Simulation summary

DFT-HSE06 gives Na2CaVCl6 in R3 a sizes of the largest moments within atomic spheres (V) of 2.54 μB.

DFT-HSE06 predicts that Cl4F2Rb2U in C2/m has a sizes of the largest moments within atomic spheres (U) of 1.59 μB.

DFT-HSE06 predicts that Fe7Ti3O15 in Cc has a sizes of the largest moments within atomic spheres (Fe) of 3.98 μB and a sizes of the largest moments within atomic spheres (O) of 0.21 μB.

DFT-HSE06 predicts that Br4F2K2U in C2/m has a sizes of the largest moments within atomic spheres (U) of 1.59 μB.

DFT-HSE06 predicts that GaS5Sr2Ti in Cmc2_1 has a sizes of the largest moments within atomic spheres (Ti) of 0.81 μB.

DFT-HSE06 predicts that Cl4MnV in Imma has a sizes of the largest moments within atomic spheres (Mn) of 4.51 μB and a sizes of the largest moments within atomic spheres (V) of 2.50 μB.

DFT-HSE06 gives FeClO2 in P2/c a sizes of the largest moments within atomic spheres (Fe) of 4.06 μB.

DFT-HSE06 predicts that Ca3MgMnO6 in R-3c has a sizes of the largest moments within atomic spheres (Mn) of 2.61 μB.

DFT-HSE06 gives Ga2HgI8Rb in P-3 a sizes of the largest moments within atomic spheres (Hg) of 0.36 μB.

DFT-HSE06 predicts that MnBr2·4H2O in P2_1/c has a sizes of the largest moments within atomic spheres (Mn) of 4.27 μB.

DFT-HSE06 gives Ce2ICl5 in Pm a sizes of the largest moments within atomic spheres (Ce) of 0.99 μB.

DFT-HSE06 predicts that Zn7Mo6O24 in P-1 has a sizes of the largest moments within atomic spheres (Mo) of 0.42 μB.

DFT-HSE06 gives LiO6RuSr2 in P2_1/c a sizes of the largest moments within atomic spheres (Ru) of 0.53 μB.

DFT-HSE06 gives Br4MnRb2 in P2_1/m a sizes of the largest moments within atomic spheres (Mn) of 4.39 μB.

DFT-HSE06 gives CaH4Ni in Cmcm a sizes of the largest moments within atomic spheres (Ni) of 1.06 μB.

DFT-HSE06 predicts that Na2FeSnF6 in P1 has a sizes of the largest moments within atomic spheres (Fe) of 3.47 μB.

DFT-HSE06 predicts that O8V3Zn in Cm has a sizes of the largest moments within atomic spheres (V) of 0.74 μB.

DFT-HSE06 predicts that Cl6CsMnPu in P312 has a sizes of the largest moments within atomic spheres (Pu) of 4.71 μB and a sizes of the largest moments within atomic spheres (Mn) of 4.50 μB.

DFT-HSE06 gives manganese tellurite in Pnma a sizes of the largest moments within atomic spheres (Mn) of 4.27 μB.

DFT-HSE06 predicts that NiO6PdPu in P-31c has a sizes of the largest moments within atomic spheres (Pu) of 2.27 μB and a sizes of the largest moments within atomic spheres (Ni) of 1.71 μB.

DFT-HSE06 gives Ag6AuF12 in P-1 a sizes of the largest moments within atomic spheres (Ag) of 0.54 μB and a sizes of the largest moments within atomic spheres (F) of 0.11 μB.

DFT-HSE06 predicts that BrFeI in P-1 has a sizes of the largest moments within atomic spheres (Fe) of 3.54 μB.

DFT-HSE06 predicts that La7ZnCl12 in R-3 (remark: HSE06 closes the semilocal gap, though in our runs on magnetic salts it nearly always widened so narrow a gap, so its electrons may have settled in another state) has a sizes of the largest moments within atomic spheres (La) of 0.45 μB.

Measurements on FeBO3 (R-3c) find an ordered moment of 4.7 μB (for Fe, 77 K). DFT-HSE06 gives iron borate in Pnma a sizes of the largest moments within atomic spheres (Fe) of 4.07 μB.